Simulation summary

crystal  space group  method  hyperbolic window width [eV]  ⟨ε_2^inter⟩ (800–2500 nm)
BaAuAlGe₂  I4mm, no. 107  r2SCAN meta-GGA  0.00  27
Sc8SnS4  I4/m  r2SCAN meta-GGA  0.00  36
Y2Rh5CuB2  P4/mbm  r2SCAN meta-GGA  0.00  28
Sr2Pt3AuAl4  P-4m2  r2SCAN meta-GGA  0.00  45